Calculated properties

AuRe8Te8Se8Cl31 (space group P1) by HSE06+D3 -> formation energy -0.6 eV/atom
K3Y5Bi4Se2 (space group R-3m) by r2SCAN+rVV10 -> formation energy -1.2 eV/atom
BaSr2Fe2N4 (space group Pnnm) by DFT (r2SCAN) -> formation energy -0.7 eV/atom
RbKHfO2(O2) (space group P-1), spin-restricted by DFT (r2SCAN) -> formation energy -2.3 eV/atom
Sc3In2B4 (space group P-3m1) by DFT (r2SCAN) -> formation energy -0.7 eV/atom
Rb2TlBaLa4Ta5O21 (space group C2/m) by DFT-PBEsol -> formation energy -3.0 eV/atom
HgMo2Te4 (space group R-3m) by r2SCAN+rVV10 -> formation energy -0.2 eV/atom
ThMgSbN (space group R-3m) by DFT (r2SCAN) -> formation energy -1.2 eV/atom
CsB2C4N (space group P3) by r2SCAN+rVV10 -> formation energy -0.4 eV/atom
NbPt5Si2 (space group P4/mcc) by r2SCAN+rVV10 -> formation energy -0.5 eV/atom
Hf2Hg3N (space group P-3m1) by DFT (r2SCAN) -> formation energy -0.6 eV/atom
Rh2ZnTe (space group Fm-3m) by DFT (r2SCAN) -> formation energy -0.1 eV/atom